First-principles data

Calculations on the reactant complex of the gas-phase abstraction Ni(tmeda)Cl2 + CH3 → Ni(tmeda)Cl + CH3Cl (doublet; tmeda: tetramethylethylenediamine) with ωB97X-D3(BJ) (remark: spin-contaminated) yield a Ni-Cl distance (bond that the reaction breaks) of 2.23 Å, a Ni-Cl Mayer bond order (bond that the reaction breaks) of 0.80, a C-Cl distance (bond that the reaction forms) of 2.88 Å and a C-Cl Mayer bond order (bond that the reaction forms) of 0.03.
With r2SCAN+rVV10//rev-vdW-DF2, we obtain for the reaction Hf(cyclo[CCHCHCHCH])* → Hf* + cyclo[CCHCHCHCH]* on Hf/N-terminated HfN(100) (remark: the same calculation in rev-vdW-DF2 missed its lab check; the program warned about an electronic state; DFT didn't follow the whole path) an activation barrier from the adsorbed reactant of 1.97 eV.
Calculations on orthorhombic PtSi (Pnma) with LAK (remark: not checked against measurements; the lattice has imaginary phonons at 295 K in one or more functionals) yield a ballistic conductance per area (across the (001) plane) of 0.398 ×10¹⁵ S/m², a ballistic conductance per area (across the (100) plane) of 0.460 ×10¹⁵ S/m², a ballistic conductance per area (across the (010) plane) of 0.426 ×10¹⁵ S/m², a ballistic conductance per area (across the (110) plane) of 0.436 ×10¹⁵ S/m², a ballistic conductance per area (across the (101) plane) of 0.456 ×10¹⁵ S/m² and a ballistic conductance per area (across the (011) plane) of 0.435 ×10¹⁵ S/m².
Calculations on a surface Si atom (bonded to 3 Si, and to N of the adsorbate; 0.4 Å below the adsorbate-free surface's top heavy atom; one of 2 alike) beside intact adsorbed SiH2(NMe2)2 on bare Si(100), with buckled dimers (p(2×2)) (coverage 0.85 per nm²) with r2SCAN on r2SCAN+rVV10 geometries (remark: partly dissociated, with a bond stretched by over 18%) yield a Bader charge of Si (ground state) of 0.41 e and a Bader charge of Si (with the core hole, counting its charge) of -0.53 e.
Calculations on CHF$_{3}$ adsorbed on the clean C54 TiSi$_{2}$(001) surface (associative (non-dissociative) adsorption at 0.64 nm⁻²) with rev-vdW-DF2 (remark: the thin slab distorts; the surface is metastable, as it has a lower form) yield a shortest bond from adsorbate F to surface Ti of 2.33 Å.
Calculations on Al$_{\mathrm{i}}$ in C40 moly disilicide with DD-RSH-CAM (remark: an unsure finite-size correction; a charge may not be stable; a lower state may be missing; the guest may have taken a host atom's site; this method missed its lab check) yield a transition level above valence band (+3/+2) of 0.11 eV, a transition level below conduction band (+3/+2) of 0.25 eV, a transition level above valence band (+2/+1) of 0.15 eV and a transition level below conduction band (+2/+1) of 0.21 eV.
Calculations on the reaction Mo(MeCp)(CO)2(NO) → Mo(MeCp)(CO)(NO)* + CO (Mo(MeCp)(CO)2(NO) = dicarbonyl(methylcyclopentadienyl)(nitrosyl)molybdenum) at a full inhibitor layer of aniline (bound by aniline + OH* → C6H6N* + H2O; 4.5 per nm²), less one molecule per cell, on amorphous Al$_{2}$O$_{3}$ surface with an OH density of 7.2 nm⁻² (1.11 nm² supercell) with optB88-vdW//r2SCAN+rVV10 (remark: not checked against measurements; one patch of a glass that a learned potential made; the slab has a lower form) yield a reaction energy (from the separated reactants to the separated products) of 1.82 eV.
Calculations on a surface Ir atom (bonded to 9 Ir, and to F of the adsorbate; 1.2 Å below the adsorbate-free surface's top heavy atom; one of 3 alike) beside reacted ClF3 (split into Cl (on Ir) and 3 × F (on Ir)) on Ir(111)-(2×2)-O (θ = 1/4, fcc sites) (areal coverage of 0.98 per square nanometer) with r2SCAN ΔSCF on r2SCAN+rVV10 geometries (remark: its lab check passed, but had no case like this; other products may be lower) yield a core-level Ir 4f7/2 binding energy (from the Fermi level, calibrated to one measured line) of 60.80 eV, a core-level Ir 4f7/2 binding-energy shift (relative to the substrate's own line) of -0.01 eV, an initial-state part of the Ir 4f7/2 shift (relative to the substrate's own line) of -0.04 eV and a final-state (screening) part of the Ir 4f7/2 shift (relative to the substrate's own line) of 0.03 eV.
With optB88-vdW//r2SCAN+rVV10, we obtain for the reaction N-H* + Mo(NMe2)4 → N-Mo(NMe2)3* + HNMe2 (Mo(NMe2)4 = tetrakis(dimethylamido)molybdenum) at a full inhibitor layer of acetylacetone (enol) (bound by Hacac + NH2* → C5H7O2* + NH3; 3.4 per nm²), less one molecule per cell, on a-Si$_{3}$N$_{4}$ with 4.3 NH$_{2}$/nm² and 4.3 NH/nm² (1.16 nm² supercell) (remark: not checked against measurements; its edge-sharing tetrahedra may be unusually reactive; its electronic state is in doubt; one patch of a glass that a learned potential made; the slab has a lower form) a reaction energy (from the separated reactants to the adsorbed products) of 1.28 eV.
With HSE06 on r2SCAN+rVV10 geometries, we obtain for tetragonal (P42/nmc) HfO2 with Si on 6.25% of the cation sites (clamped to the polar phase's (001) plane at -3% biaxial strain, in its own lowest orientation, one quasi-random Hf30Si2O64 cell) (remark: the same calculation in r2SCAN+rVV10 missed its lab check; the tetragonal cell is distorted, and is tetragonal only on average) an energy relative to the polar Pca21 film of -56.0 meV per formula unit.
Calculations on hexagonal PdTlY (P$\bar{6}$2m, #189) (DFT-r2SCAN optimised crystal structure) with HSE06 + Boltzmann transport with a constant relaxation time (remark: the same calculation in r2SCAN missed its lab check on Hall coefficients for a constant mean free path; a component's sign depends on the scattering that is assumed; so anisotropic that a polycrystal's value can lie far from the mean) yield an ordinary weak-field Hall coefficient at 295 K (negative if electron-like) (field along a) of 1.82 ×10⁻¹⁰ m³/C, an ordinary weak-field Hall coefficient at 295 K (negative if electron-like) (field along c) of 15.7 ×10⁻¹⁰ m³/C and an ordinary weak-field Hall coefficient at 295 K (negative if electron-like) (averaged over directions) of 6.46 ×10⁻¹⁰ m³/C.
With B2GP-PLYP-D3(BJ)//ωB97X-D3(BJ), we obtain for the gas-phase dissociation SnMe(NH2)2 → SnMe(NH2) + NH2 (remark: not checked against measurements) a bond dissociation energy at 0 K of 1.54 eV.
Calculations on an isolated pair of neutral Be and Zn atoms (lowest electronic state found, spin-unrestricted) with scalar-relativistic r2SCAN yield a net number of unpaired spins (0.8 Å apart) of 2, a net number of unpaired spins (0.9 Å apart) of 2, a net number of unpaired spins (1 Å apart) of 2, a net number of unpaired spins (1.1 Å apart) of 2, a net number of unpaired spins (1.2 Å apart) of 2 and a net number of unpaired spins (1.3 Å apart) of 2.
With HSE06 on r2SCAN geometries, we obtain for a Zn atom (bonded to 4 O at 1.90 to 2.01 Å) in In-Ga-Zn oxide (amorphous, 5:1:6 metal atomic ratio) (pristine, quenched model 2) (remark: such values missed their lab check; a learned potential made the glass) a quadrupole coupling C_Q of ⁶⁷Zn of 15.1 MHz.
With r2SCAN-D4//PBE0-D3(BJ), we obtain for the gas-phase reaction Sn(NMe2)2 → Sn(NMe2) + NMe2 (remark: not checked against measurements) a bond dissociation enthalpy at 298 K of 229.8 kJ/mol.
With DFT-LDA, we obtain for the polar Pca2₁ phase of HfO$_{2}$ with 3.12 cat.% Ca and compensating vacancies on 1.56% of O sites ((001) film, 0% biaxial strain, Hf$_{31}$CaO$_{63}$ SQS cell, single domain, axis 1 = long axis, axis 3 ∥ P (fluorite reference)) (remark: not checked against measurements) a piezoelectric constant d33,f of a clamped film (along its normal) of -3.44 pm/V.
Calculations on the Σ17 (530)[001] symmetric tilt grain boundary in rock-salt TiN with r2SCAN meta-GGA yield a shortest N-N distance of 2.65 Å, a shortest N-Ti distance of 1.96 Å and a shortest Ti-Ti distance of 2.74 Å.
Calculations on Al$_{2}$Ti in the amorphous state (prepared by the melt-quenching technique) with LDA on PBEsol geometries (remark: a learned potential made the glass) yield a density of states at the Fermi level of 0.69 states/(eV atom) and an energy above the Cmmm crystal of 0.245 eV/atom.
Calculations on Ge–H bond scission by HF$_{2}$⁻(aq) in the SiGe model cluster Ge(GeH$_{3}$)$_{2}$(SiH$_{3}$)–H (adduct-free direct pathway, 1 M etchant, 3 added explicit waters) with ωB97M-V/C-PCM//B3LYP-D4 (remark: this method missed its lab check; ωB97M-V's barriers for Ge and SiGe are far above those from measured etch rates) yield a Gibbs energy barrier at 25 °C (largest rise from the reactants or any minimum reached first) of 141.5 kJ/mol and a log10 of the Eyring rate per bond in s⁻¹ (25 °C, 1 mol/L of etchant) of -12.0.
With optB88-vdW//rev-vdW-DF2, we obtain for the reaction CH3C(N)NCH(CH)CH2* → CH3C(N)N* + CH2CHCH* on Al/Co-terminated CoAl(110) (remark: not checked against measurements) a reaction energy (each species adsorbed separately) of -0.46 eV.
Calculations on B$_{\mathrm{i}}$ in baddeleyite-type hafnium(IV) oxide (μ$_{tot}$(q = -2) = 1 μB, μ$_{tot}$(q = -3) = 0 μB, q = -3 in a metastable atomic configuration) with r2SCAN meta-GGA (remark: one charge is never the lowest (negative U)) yield a mass-weighted displacement ΔQ between the charge states (-2/-3) of 2.87 amu^½ Å and a largest displacement of an atom between the charge states (-2/-3) of 0.15 Å.
With a collision-limit estimate on r2SCAN-D4//PBE0-D3(BJ), we obtain for the gas-phase reaction WF5(NEt2) → WF5 + NEt2 (remark: not checked against measurements) a log10 of an upper bound on the high-pressure rate constant in s⁻¹ (200 °C) of -13.8, a log10 of an upper bound on the high-pressure rate constant in s⁻¹ (300 °C) of -7.8 and a log10 of an upper bound on the high-pressure rate constant in s⁻¹ (400 °C) of -3.6.
With CCSD(T)//ωB97X-D3(BJ), we obtain for the fragmentation of an isolated GaH(AsH$_{3}$) molecule into GaH⁻ and AsH$_{3}$ upon electron attachment (remark: not checked against measurements) a thermochemical threshold energy at 0 K of 0.03 eV.
Calculations on gaseous Co(iPr-fmd)2 (iPr-fmd: N,N'-diisopropylformamidinato) with PBE0-D3(BJ) yield a dipole moment of 0.01 D, a HOMO energy of -5.58 eV, a theoretical HOMO-LUMO gap of 5.00 eV, a zero-point energy of 1132.5 kJ/mol, a standard entropy at 298 K of 709 J/(mol K) and a harmonic wavenumber of the strongest infrared band of 1630 cm-1.